Simulation summary

When the reaction Mo(cht)(CO)3 → C10H7MoO3* + H* (by C-H scission, on the surface's metal atoms; Mo(cht)(CO)3 = tricarbonyl(cycloheptatriene)molybdenum) at a full inhibitor layer of butylphosphonic acid (bound by BuPO3H2 → PC4H10O3* + ½ H2; 5.6 per nm²) on TiN(100) (clean surface) (1.78 nm² cell) is calculated with rev-vdW-DF2//r2SCAN+rVV10 (remark: not checked against measurements; a surface atom is drawn up, over an unknown barrier; from a constrained structure, not a true saddle; its electronic state is in doubt), the transition-state energy (relative to the separated reactants) is 9.75 eV, the activation barrier (from the adsorbed state) is 10.13 eV and the shift of the transition-state energy by the inhibitor (inhibited less uninhibited surface, each at its best site) is 9.91 eV. We ran r2SCAN + dilute-defect thermodynamics on Al3Ta (I4/mmm) (0.2 at.% excess Ta, D022 structure) (remark: this method missed its lab check on diffusion in compounds) and found that its effective activation energy at 300 °C of diffusion by the Al vacancy, formation plus migration (along c) is 2.70 eV, its effective activation energy at 300 °C of diffusion by the Al antisite-vacancy pair, formation plus migration (along c) is 12.02 eV, its effective activation energy at 300 °C of diffusion by the Ta antisite-vacancy pair, formation plus migration (along c) is 2.91 eV, its effective activation energy at 300 °C of diffusion by the Al interstitial, formation plus migration (along c) is 6.25 eV and its effective activation energy at 300 °C of diffusion by the Ta interstitial, formation plus migration (along c) is 6.90 eV. We ran HSE06 + Boltzmann transport with a constant mean free path on ScPtGa (Pnma) (r2SCAN structure, axes b < a < c) (remark: the same calculation in r2SCAN missed its lab check; a component's sign depends on the scattering that is assumed; so anisotropic that a polycrystal's value can lie far from the mean) and found that its ordinary weak-field Hall coefficient at 295 K (negative if electron-like) (field along a) is 3.25 ×10⁻¹⁰ m³/C, its ordinary weak-field Hall coefficient at 295 K (negative if electron-like) (field along b) is -0.069 ×10⁻¹⁰ m³/C, its ordinary weak-field Hall coefficient at 295 K (negative if electron-like) (field along c) is -0.350 ×10⁻¹⁰ m³/C and its ordinary weak-field Hall coefficient at 295 K (negative if electron-like) (averaged over directions) is 0.943 ×10⁻¹⁰ m³/C. We ran RPBE on a single vacancy in face-centered cubic Rh (remark: the same calculation in PBEsol missed its lab check) and found that its isotropic principal value of the elastic dipole (positive if it expands the crystal) is -7.3 eV. We ran r2SCAN on HSE06 geometries on boron at an interstitial site in α-quartz SiO2 (P3221) (charge +2, spin 1/2, about C1 symmetry, nucleus: O with 2 Si at 1.59 to 1.63 Å, 2.67 Å from the atom with the most spin) (remark: this charge is never the stable one; in a test radical the isotropic part was over 25% off the all-electron value) and found that its isotropic ¹⁷O hyperfine coupling a is -31.2 MHz and its axial ¹⁷O hyperfine coupling b (A∥ = a + 2b) is -8.58 MHz. We ran DFT-HSE06 on N on O's site in InGaZnO4 (P2/m) (with its cations ordered, on the O site with 2 Ga + 2 Zn neighbours at a mean 1.99 Å, net spin 2 μB at charge +1 and 1 μB at charge 0, in a metastable form at charge 0) (remark: one charge is never the lowest (negative U); such barriers missed their lab check, and real ones can be far lower) and found that its classical capture barrier from the configuration-coordinate curves (electron capture at charge +1) is 0.46 eV, its Marcus capture barrier (electron capture at charge +1) is 0.65 eV and its Marcus capture barrier (hole capture at charge 0) is 0.00 eV. We ran r2SCAN+rVV10//rev-vdW-DF2 on RuO4 adsorbed on Ru(0001) (remark: the same calculation in rev-vdW-DF2 missed its lab check; some starts fell apart, so it may be short-lived) and found that its adsorption energy (negative if bound) is -5.44 eV and its formation energy (against Ru(s), H2O(g) and H2(g)) is 1.75 eV. When gaseous ZrEtCl3 (name: trichloro(ethyl)zirconium) is calculated with ωB97X-D3(BJ), the zero-point energy is 1.839 eV.